Calculated properties

otherwise H-saturated Si(001)(2×1) containing SB steps without rebonding, reaction Ga(CH3)3(g) → Ga(CH3)2* + CH3* (dissociative adsorption) at two neighbouring atoms of a step's edge (bare Si and bare Si), 4.73 nm² simulation cell; r2SCAN+rVV10 (remark: its electronic state is in doubt); change in zero-point energy on adsorption, before reaction: 0.01 eV